| Formula | Case | Method | Remark | Intrinsic-atomic-orbital (IAO) charge of Si (ground state) [e] |
|---|---|---|---|---|
| model structure 2 for the SiO$_2$-on-Si(001) system | Si atom (bonded to 1 O at 1.61 Å, 1 H at 1.67 Å and 2 Si at 2.36 to 2.46 Å; bonded to the added H; 0.1 Å into the Si from the interface) at interstitial H (charge +1; 0.2 Å into the Si from the interface) in a stack | DFT-HSE06 | one small model of the interface; includes a wider rearrangement of the stack; atoms move off their sites | 0.70 |